Formula; Space group; Case; Method; Remark; Result
hydroxylated anatase TiO2(001), with 4.7 terminal OH per nm²; -; "C atom (in C8H20N2Ti; bonded to 3 H and C; one of 4 alike) of the adsorbed product of the step O-H* + O-Ti(NEt2)3* → (O)2Ti(NEt2)2* + HNEt2 (earlier: Ti(NEt2)4 binds at O-H and loses NEt2 as HNEt2), coverage 0.78 per nm²"; r²SCAN ΔSCF on r²SCAN+rVV10 geometries; "its lab check passed, but had no case like this; the real surface's full reconstruction is left out; the product may have lower forms"; C 1s binding energy (referenced to the vacuum level of the adsorbate-free surface, calibrated to one measured line) 290.20 eV
hydroxylated m-ZrO2(-111) at a bridging OH coverage of 4.5 nm⁻²; -; "Cl atom (in Cl4Ta; bonded to Ta; accepting an H bond from O) of the adsorbed product of the step O-H* + TaCl5 → O-TaCl4* + HCl, surface coverage 0.75 nm⁻²"; PBEsol ΔSCF on r²SCAN+rVV10 geometries; "not checked against measurements; the product may have lower forms"; Cl 2p3/2 core-level shift vs. the mean of the 5 Cl atoms bonded to Ta in gas-phase TaCl5 -2.39 eV
CHCCHCHCHC on a NiSi(010) surface terminated by both Ni and Si atoms (indexed with b < a < c); -; -; rev-vdW-DF2; "this method missed its lab check; the surface itself rearranges"; formation energy referenced to gas-phase CH4 and H2 6.01 eV
bare C54-TiSi2(001); -; recoil ejection of Si from the surface, kick along the outward normal to the Si atom, which has 4 Si-Ti and 3 Si-Si bonds to the surface and is outermost, 1.57 nm² cell at 0 K; r²SCAN; not checked against measurements; energy cost of removing a neutral silicon atom with all atomic positions fixed 5.42 eV
freestanding (011)-oriented HfO2 thin film 6 cation layers thick, cut from the ferroelectric orthorhombic Pca2_1 phase; -; 1 O²⁻ relocated to the positive face from the negative face for every 74 Å², 1 by 2 surface cell, polar direction parallel to c; LDA on r²SCAN+rVV10 geometries; "not checked against measurements; the bare film is only metastable"; surface charge-pair formation energy E_f with respect to the clean film (per pair, negative when favoured) -2.235 eV
MoSi2; I4/mmm; F trapped at a vacancy of Si, F next to 1 Mo and 4 Si, including the vacancy's formation, F taken from HF with release of H2, removed Si referred to the pure element; PBEsol on rescaled r²SCAN geometries; "not checked against measurements; vacancy energies converge slowly with the cell's size in this crystal"; "E_sol (no ZPE) 3.67 eV; impurity solution energy after r2SCAN zero-point correction 3.61 eV"
amorphous In-Ga-Zn-O (In:Ga:Zn = 5:1:3); -; "In atom (with a share of the trapped electrons; neighbours O at 2.16, 2.20, 2.28 and 2.30 Å; nearest metal Zn at 2.80 Å; 1.94 Å from the defect) at an O vacancy (charge 0; the missing O was bonded to 2 In and 2 Zn; nearest metals Zn at 1.5 Å, In at 1.9 Å, In at 2.0 Å, Zn at 2.9 Å and Zn at 3.5 Å)"; r²SCAN; "a learned potential made the glass; the structure isn't a minimum in HSE06"; Δn_s in the atomic sphere relative to the same atom without the defect 0.11
bilayer of WSiGeN4 (N-Si-N-W-N-Ge-N from the bottom) on WSi2N4 in AbBcBbA CaAbAaC stacking; -; anion positions in capital letters, lowest plane first, strained to remove the lattice mismatch; LDA; not checked against measurements; "VBM relative to the vacuum level above -5.798 eV; conduction band edge E_c relative to the vacuum level on the upper side -4.092 eV"